Calculated properties

Task: estimate the r2SCAN on HSE06 geometries result for a Li–Hf defect pair (Li_Ga–Hf_Ga) in beta-Ga2O3 (No. 12) (charge +1, spin 1, on the Ga site with 4 O at a mean 1.84 Å and the Ga site with 6 O at a mean 2.00 Å, about C1 symmetry, nucleus: Li with 4 O at 1.82 to 1.94 Å, part of the defect, 1.94 Å from the atom with the most spin).
Answer: ⁷Li isotropic hyperfine coupling constant -3.40 MHz, lithium-7 axial hyperfine parameter (A∥ − a_iso)/2 -1.41 MHz, C_Q(⁷Li) 0.14 MHz and ∫(ρ↑ − ρ↓) dV over the atom's Voronoi cell -0.007 electrons